{"compound": "amorphous In-Zn oxide (In:Zn = 1:3)", "system": "O atom (neighbours Zn at 1.91 Å (which has 4 O), Zn at 2.06 Å (5 O), Zn at 2.08 Å (4 O), In at 2.15 Å (5 O)), defect-free, quenched sample 1, 1 eV broadening, energy scale calibrated to ZnO's measured peak", "method": "r2SCAN with a full core hole", "remark": "not checked against measurements; a learned potential made the glass", "O K-edge σ_abs at peak 1 of 3 [Mb]": 0.86, "peak absorption cross section at the oxygen K edge (2nd peak out of 3) [Mb]": 0.81, "O K-edge XAS peak height (absolute cross section, 3rd of 3 peaks) [Mb]": 0.69}
{"compound": "copper dialuminide", "space_group": "I4/mcm", "system": "substitutional Mn on the Cu site", "method": "DFT-r2SCAN", "remark": "not checked against measurements; it's magnetic in only some functionals", "formation energy relative to the most stable Mn site in the extreme Cu-rich limit, where a native defect has zero formation energy [eV]": 0.77, "formation energy relative to the most stable Mn site in the extreme Al-rich limit, where a native defect has zero formation energy [eV]": 0.00, "formation energy relative to the most stable Mn site, at the midpoint of the chemical potential range [eV]": 0.10}
{"compound": "amorphous TiO2 with 4.1 OH/nm²", "system": "MoCl5 adsorbed on a full inhibitor layer of (dimethylamino)trimethylsilane (bound by SiMe3(NMe2) + H* → SiC3H9* + C2H7N; 3.4 per nm²), in-plane cell area 1.46 nm²", "method": "transition-state theory on HSE06-D3(BJ)//r2SCAN+rVV10", "remark": "not checked against measurements; one patch of a glass that a learned potential made; with estimated vibrations", "log10(k_des/s⁻¹) for molecular desorption at 250 °C": 11.6, "log10(k_des/s⁻¹) for molecular desorption at 400 °C": 12.7}
{"compound": "rhenium", "space_group": "P63/mmc", "system": "growth-type intrinsic stacking fault (I1) on (0001), in-plane biaxial strain of −2% (negative = compressive)", "method": "PBEsol on r2SCAN geometries", "remark": "not checked against measurements", "fault energy per unit area [mJ/m²]": 72.6}
{"compound": "Cu2O(100) with 5.6 bridging OH/nm² (model of native copper oxide)", "system": "reaction OH* + EtOH → OEt* + H2O (EtOH = ethanol), in-plane cell area 1.43 nm², pressure of the gas 10 Pa", "method": "transition-state theory on optB88-vdW//r2SCAN+rVV10", "remark": "r2SCAN+rVV10 missed its lab check on sticking probabilities; a lower path may exist", "log10 of net reaction events per site per second at 150 °C, disregarding competing reactions": -0.5, "log10 of net reaction events per site per second at 250 °C, disregarding competing reactions": -0.5, "log10 of net reaction events per site per second at 350 °C, disregarding competing reactions": -0.4, "log10 of net reaction events per site per second at 450 °C, disregarding competing reactions": -0.3}
{"compound": "the gas-phase silylation RuOF4 + Si2H6 → RuO(SiH3)F3 + SiH3F", "method": "ωB97M-V//ωB97X-D3(BJ)", "remark": "not checked against measurements; a species has a lower, rearranged form", "enthalpy change of the reaction at 298 K [kJ mol⁻¹]": -245.6, "Gibbs free energy change for the reaction at 100 °C and 1 bar [kJ mol⁻¹]": -251.9, "Gibbs free energy change for the reaction at 200 °C and 1 bar [kJ mol⁻¹]": -253.3, "Gibbs free energy change for the reaction at 300 °C and 1 bar [kJ mol⁻¹]": -254.6, "Gibbs free energy change for the reaction at 400 °C and 1 bar [kJ mol⁻¹]": -255.8}
{"compound": "amorphous SiO2 with 4.1 OH/nm²", "system": "reaction OH* + AcOH → OAc* + H2O (AcOH = acetic acid), in-plane cell area 1.45 nm²", "method": "ωB97M-V//r2SCAN+rVV10", "remark": "not checked against measurements; one patch of a glass that a learned potential made; the slab has a lower form", "reaction energy from the separated reactants to the adsorbed products [eV]": -0.50, "E(separated products) − E(separated reactants) [eV]": -0.02, "reaction energy between isolated reactants and isolated products, surface annealed [eV]": -0.16, "by-product desorption energy [eV]": 0.48}
{"compound": "amorphous HfO2 with 6.7 OH per nm²", "system": "reaction O-H* + HfCp(NMe2)3 → O-Hf(C5H5)(NMe2)2* + HNMe2 (HfCp(NMe2)3 = (cyclopentadienyl)tris(dimethylamido)hafnium) at a full inhibitor layer of butanethiol (bound by BuSH + OH* → C4H9S* + H2O; 3.3 per nm²), 1.19 nm² cell", "method": "rev-vdW-DF2//r2SCAN+rVV10", "remark": "not checked against measurements; one patch of a glass that a learned potential made", "ΔE‡ relative to the separated reactants [eV]": 0.73, "activation energy from the adsorbed state [eV]": 1.46, "shift of the transition-state energy by the inhibitor, inhibited less uninhibited surface, each at its best site [eV]": 2.14, "reaction energy from the separated reactants to the adsorbed products [eV]": 0.29, "E(separated products) − E(separated reactants) [eV]": 0.23}
{"compound": "gas-phase dissociative electron attachment e⁻ + GeH2MeCl → GeH2Me + Cl⁻", "method": "PBE0-D3(BJ)//ωB97X-D3(BJ)", "remark": "not checked against measurements", "thermochemical threshold at 0 K [eV]": 0.69}
{"compound": "hydrogen-transfer step H2O2* + Me-amd* → OOH* + HMe-amd* over Ir(111)", "system": "HMe-amd: N,N'-dimethylacetamidine, Me-amd: N,N'-dimethylacetamidinate", "method": "harmonic transition-state theory on optB88-vdW//rev-vdW-DF2", "remark": "the same calculation in rev-vdW-DF2 missed its lab check on barriers", "lg(k_f/s⁻¹) at 200 °C, site-normalised, unit coverages": 9.9, "lg(k_f/s⁻¹) at 300 °C, site-normalised, unit coverages": 10.2, "lg(k_f/s⁻¹) at 400 °C, site-normalised, unit coverages": 10.5}
{"compound": "the reaction CN* → C* + N* on Ru(0001)", "method": "harmonic transition-state theory on rev-vdW-DF2", "remark": "this method missed its lab check on barriers; the barrier may be too low, as DFT didn't follow the whole path", "200 °C forward rate constant, log10(k/s⁻¹)": -1.4, "300 °C forward rate constant, log10(k/s⁻¹)": 1.1, "400 °C forward rate constant, log10(k/s⁻¹)": 2.8, "common logarithm of the rate constant of the back reaction in s⁻¹ per site, at 300 °C and unit coverages": -6.6}
{"compound": "copper", "space_group": "Fm-3m", "system": "C_i-N_i defect pair, cell with 108 lattice sites, solute–solute distance 3.75 Å, 1 bridging host atom, C 6-fold and N 6-fold coordinated to Cu", "method": "PBEsol on rescaled r2SCAN geometries", "remark": "not checked against measurements", "E_bind (> 0 attractive, < 0 repulsive) [eV]": 0.122}
{"compound": "ZB AlN:Hf,C (8.33% of cations replaced by Hf, 8.33% of anions by C)", "system": "zero stress, one Al44Hf4C4N44 special quasirandom structure (SQS)", "method": "r2SCAN+rVV10", "CN_eff(C)": 3.9, "average length of bonds to C [Å]": 1.979}
{"compound": "O vacancy in an a-ZrO2 stack contacted on both sides by TiN(001) electrodes", "system": "4-fold Zr-coordinated site in a-ZrO2, 4.1 Å from the electrode's outermost plane at interface 1, 8.6×10¹³ cm⁻²", "method": "DFT-r2SCAN", "remark": "one site in one model; includes another atom's leaving its site; the defect moves or rebonds away from this site", "change in the electrode's Bader electron count caused by the defect": 0.89, "shortest Zr-Zr distance across the vacancy [Å]": 3.50}
{"compound": "reaction Al(CH3CH(CH2)CH3)(N(CH3)2)* → Al(CH3CH(CH2)CH3)* + N(CH3)2* on Al-terminated γ-TiAl(110)", "method": "r2SCAN+rVV10//rev-vdW-DF2", "remark": "the same calculation in rev-vdW-DF2 missed its lab check; the slab's lower magnetic state isn't used", "activation energy (E_a) relative to the adsorbed reactant state [eV]": 0.83}
{"compound": "C5H8NO4⁻ dissolved in water", "system": "singlet, protonated at amine N; ligand, in any protonation state: L-glutamate", "method": "ωB97M-V/SMD//B3LYP-D4 with no outer waters", "intrinsic atomic orbital (IAO) charge of the most negative donor atom [e]": -0.76, "maximum hydrogen IAO charge [e]": 0.368}
{"compound": "gaseous AsH2Me", "system": "name: methylarsine", "method": "r2SCAN-D4//ωB97X-D3(BJ)", "remark": "this method's mean absolute error is over its lab check's limit", "first vertical ionization energy [eV]": 9.57}
{"compound": "anatase-type TiO2 containing 1 oxygen vacancy and 2 Ti-site Lu for every 16 formula units", "system": "lowest arrangement found, stress-free, space group Pm, the ideal anatase cell's axes a ≤ b, single domain at 0 K and fixed strain", "method": "DFT (LDA)", "remark": "the same calculation in r2SCAN+rVV10 missed its lab check; functionals disagree on whether it's polar; the cell is polar, so this may be a frozen ferroelectric's response", "smallest eigenvalue of the static dielectric tensor": 21.9, "second-largest principal static dielectric constant": 75.4, "largest principal zero-frequency dielectric constant": 96.1}
{"compound": "gas-phase DEA reaction IrCl3(OH) + e⁻ → IrCl2(OH)⁻ + Cl", "method": "ωB97M-V//ωB97X-D3(BJ)", "remark": "not checked against measurements", "thermochemical threshold at 0 K [eV]": -0.81}
{"compound": "bixbyite In2O3", "space_group": "Ia-3", "system": "Ga on In's site, charge +1, spin 1/2, on the In site with 6 O at a mean 2.18 Å, about C1 symmetry, nucleus: In with 6 O at 2.11 to 2.26 Å, 4.81 Å from the atom with the most spin", "method": "PBEsol on HSE06 geometries", "remark": "the isotropic part lacks core polarization", "isotropic hyperfine coupling constant a_iso for ¹¹⁵In [MHz]": -44.8, "¹¹⁵In anisotropic HF coupling A_aniso (A∥ = A_iso + 2A_aniso) [MHz]": 1.52}
{"compound": "molybdenum", "space_group": "Im-3m", "system": "Br interstitial migration, p(HBr) = p(H2) = 1 bar, assuming a dilute solution and no compound formation", "method": "r2SCAN + harmonic transition-state theory", "remark": "not checked against measurements; the small cell strains the interstitial, raising its energy; the small cell strains the saddle, raising its energy; rough, as the barrier is comparable to kT", "log₁₀[Φ/(atoms m⁻¹ s⁻¹)] at 100 °C": -108.4, "log₁₀[Φ/(atoms m⁻¹ s⁻¹)] at 400 °C": -52.8, "log₁₀[Φ/(atoms m⁻¹ s⁻¹)] at 800 °C": -26.9}
{"compound": "Pca2_1 Hf0.5Zr0.5O2:(Al,Y) with 6.25% Al and 6.25% Y on the cation sublattice and 3.12% charge-compensating V_O on the O sublattice", "system": "mechanically free, single Hf14Zr14Al2Y2O62 SQS, monodomain, long axis as 1, polarization as 3, sign of P taken from the fluorite reference", "method": "r2SCAN+rVV10", "e33^clamped-ion [C/m²]": 0.56, "internal-strain contribution to the piezoelectric constant e33 [C/m²]": -2.40, "clamped-ion elastic stiffness C33 [GPa]": 434}
{"compound": "gaseous CdCl⁺", "system": "singlet, cation of: cadmium monochloride", "method": "ωB97X-D3(BJ)", "cadmium–chlorine distance [Å]": 2.233}
{"compound": "amorphous Ga-Zn oxide (Ga:Zn = 5:1)", "system": "Ga atom (neighbours O at 1.78, 1.82, 1.88 and 1.88 Å; nearest metal Ga at 2.98 Å; 4.59 Å from the defect) at an O vacancy (charge +1; the missing O was bonded to 2 Ga and 1 Zn; nearest metals Ga at 1.9 Å, Ga at 1.9 Å, Zn at 2.6 Å, Ga at 3.1 Å and Ga at 3.3 Å)", "method": "DFT-r2SCAN", "remark": "a learned potential made the glass; this form is never the stable one in HSE06", "spin-up minus spin-down s-electron count in the atomic PAW sphere [electrons]": 0.003, "p-electron spin moment of the atom within its PAW sphere [electrons]": 0.005, "d spin density integrated over the atom's PAW sphere [electrons]": 0.001}
{"compound": "vapor-phase conversion of WCl5 and SiH(CH3)3 into WHCl4 and SiCl(CH3)3 by exchange of ligands", "method": "r2SCAN-D4//ωB97X-D3(BJ)", "remark": "not checked against measurements; strong spin-orbit coupling is left out", "enthalpy change of the reaction at 298 K [kJ mol⁻¹]": -22.9}
{"compound": "gas-phase dissociative electron attachment e⁻ + HNsBu2 → NsBu2 + H⁻", "system": "parent molecule: di-sec-butylamine", "method": "B2GP-PLYP-D3(BJ)//ωB97X-D3(BJ)", "remark": "not checked against measurements", "thermochemical threshold at 0 K [eV]": 3.33}
{"compound": "zinc-blende boron monoarsenide", "system": "C interstitial defect", "method": "r2SCAN with HSE06 band edges", "remark": "a lower state may be missing", "0–0 transition energy for electron capture starting from charge state +1 [eV]": 1.06}
{"compound": "Ta", "space_group": "Im-3m", "system": "in shear on (001) along [100], other stresses relaxed", "method": "DFT-r2SCAN", "remark": "this method missed its lab check", "theoretical shear strength at the first true-stress peak [GPa]": 13.5, "theoretical strength as a fraction of the shear modulus (τ_th/μ)": 0.185}
{"compound": "wurtzite-type AlN with magnesium substituted on 16.7% and hafnium on 16.7% of the cation sites", "system": "(0001) layer biaxially strained by -1%, one Al32Mg8Hf8N48 quasirandom cell, no configurational averaging", "method": "DFT-PBEsol", "remark": "not checked against measurements", "unit-cell dimension a [Å]": 3.211, "lattice constant c [Å]": 5.087}
{"compound": "second transition state in the aqueous oxidation of the Si-Si bond of Si(OH)3-SiH3 (a cluster model of silicon) by H2O2 with F⁻", "system": "3 further explicit waters, etchant at 1 mol/L, its parts already together, multistep oxidation; at this point: Si-O forms, Si-Si breaks, O-O breaks and H transfer", "method": "B3LYP-D4/C-PCM", "Si-Si bond distance (bond to the leaving group) [Å]": 2.472, "imaginary frequency magnitude [1/cm]": 443}
{"compound": "otherwise clean Si(001)-2×1, with its top layer of Ge", "system": "reaction GeH2* → Ge* + H2(g) (elimination from an adsorbed fragment; the group's H leaves with one of its own H atoms) bridging neighbouring atoms of two dimers in one row (Ge and Ge), 2.36 nm² cell", "method": "RPBE//r2SCAN+rVV10", "remark": "not checked against measurements; other bonds change too; the surface rearranged as it relaxed", "activation energy [eV]": 1.05, "E_b,rev referenced to the adsorbed products [eV]": 1.11}
{"compound": "organosilicate glass (SiCOH) with CH3/Si = 2/3 (Si27C18O45H54 model)", "system": "reaction Si-CH3 + H2S → Si-SH + CH4 of one molecule with one Si-CH3 bond, minimum encountered when sampling such bonds", "method": "r2SCAN+rVV10", "remark": "this method missed its lab check on reaction energies; the glass is a bond-switching model", "E(reacted glass) + E(gas-phase by-product) − E(pristine glass) − E(gas-phase reactant) [eV]": -0.73}